Simulation summary

PW91 predicts that MnAu [Pm-3m, #221] has a density of electronic states g(E) within roughly 0.4 eV on either side of the Fermi level of 0.556 states/eV per atom and a maximum spin magnetic moment on a single atom of 3.732 μ_B. When MnAu (CsCl type, tetragonally distorted at room temperature, P4/mmm) is measured, the ordered moment is 4.6 μB (for Mn, extrapolated to 0 K).